DFT results

r2SCAN+rVV10 predicts that glassy BC:H (48 at.% B, 37 at.% C and 15 at.% H, density 2.484 g/cm³) (remark: a learned potential made the glass) has a Young's modulus of 358 GPa, a mean coordination of 4.61, a mean bond length of 1.656 Å, a formation energy of 0.321 eV/atom and a pressure of 11 GPa. r2SCAN+rVV10 gives glassy SiB:H (72 at.% Si, 18 at.% B and 10 at.% H, density 2.249 g/cm³) (remark: a learned potential made the glass) a Young's modulus of 110 GPa, a mean coordination of 4.23, a mean bond length of 2.226 Å, a formation energy of 0.279 eV/atom and a pressure of 0.014 GPa. r2SCAN+rVV10 gives glassy SiN₀.₂₀₅ (density 2.592 g/cm³) (remark: a learned potential made the glass) a Young's modulus of 137 GPa, a mean coordination of 3.86, a mean bond length of 2.186 Å, a formation energy of -0.0459 eV/atom and a pressure of 3.3 GPa. r2SCAN+rVV10 predicts that glassy BN (atomic ratio B:N = 71:29, density 2.458 g/cm³) (remark: a learned potential made the glass) has a Young's modulus of 323 GPa, a mean coordination of 4.23, a mean bond length of 1.640 Å, a formation energy of -0.386 eV/atom and a pressure of 1.5 GPa. r2SCAN+rVV10 predicts that amorphous C55H35Si10 at 2.283 g/cm³ (remark: a learned potential made the glass) has a Young's modulus of 198 GPa, a mean coordination of 3.60, a mean bond length of 1.642 Å, a formation energy of 0.245 eV/atom and a pressure of 11 GPa. r2SCAN+rVV10 predicts that glassy SiN₁.₂₂₂ (density 2.805 g/cm³) (remark: a learned potential made the glass) has a Young's modulus of 243 GPa, a mean coordination of 3.61, a mean bond length of 1.823 Å, a formation energy of -0.986 eV/atom and a pressure of -8.7 GPa. r2SCAN+rVV10 predicts that glassy SiC₀.₅₄₅N₀.₇₂₇ (density 2.489 g/cm³) (remark: a learned potential made the glass) has a Young's modulus of 197 GPa, a mean coordination of 3.62, a mean bond length of 1.858 Å, a formation energy of -0.339 eV/atom and a pressure of -8.4 GPa. r2SCAN+rVV10 gives glassy SiN₁.₁₇₄ (density 2.934 g/cm³) (remark: a learned potential made the glass) a Young's modulus of 255 GPa, a mean bond length of 1.795 Å, a formation energy of -0.973 eV/atom and a pressure of -5.9 GPa. r2SCAN+rVV10 predicts that glassy SiN₀.₀₆₄ (density 2.399 g/cm³) (remark: a learned potential made the glass) has a Young's modulus of 121 GPa, a mean coordination of 3.94, a mean bond length of 2.299 Å, a formation energy of 0.169 eV/atom and a pressure of 0.82 GPa. r2SCAN+rVV10 gives glassy Si:H (54 at.% Si and 46 at.% H, density 2.156 g/cm³) (remark: a learned potential made the glass) a Young's modulus of 84.5 GPa, a mean coordination of 4.02, a mean bond length of 2.302 Å, a formation energy of 0.224 eV/atom and a pressure of 8.5 GPa. r2SCAN+rVV10 gives amorphous C50Si30H14B6 at 2.695 g/cm³ (remark: a learned potential made the glass) a Young's modulus of 284 GPa, a mean bond length of 1.816 Å, a formation energy of 0.196 eV/atom and a pressure of 0.13 GPa. r2SCAN+rVV10 gives glassy SiC₀.₃₅₁ (density 2.414 g/cm³) (remark: a learned potential made the glass) a Young's modulus of 155 GPa, a mean bond length of 2.152 Å, a formation energy of 0.256 eV/atom and a pressure of -5.7 GPa. r2SCAN+rVV10 predicts that amorphous C56H44 at 2.476 g/cm³ (remark: a learned potential made the glass) has a Young's modulus of 387 GPa, a mean coordination of 3.85, a mean bond length of 1.498 Å, a formation energy of 0.249 eV/atom and a pressure of 33 GPa. r2SCAN+rVV10 predicts that amorphous Si44H31N25 at 2.262 g/cm³ (remark: a learned potential made the glass) has a Young's modulus of 105 GPa, a mean bond length of 1.940 Å, a formation energy of -0.388 eV/atom and a pressure of 2.3 GPa. r2SCAN+rVV10 predicts that amorphous C54H46 at 1.478 g/cm³ (remark: a learned potential made the glass) has a Young's modulus of 48.1 GPa, a mean coordination of 3.30, a mean bond length of 1.450 Å, a formation energy of 0.0881 eV/atom and a pressure of 1.5 GPa. r2SCAN+rVV10 predicts that glassy SiC:H (28 at.% Si, 55 at.% C and 17 at.% H, density 1.963 g/cm³) (remark: a learned potential made the glass) has a Young's modulus of 121 GPa, a mean bond length of 1.805 Å, a formation energy of 0.341 eV/atom and a pressure of -2.3 GPa.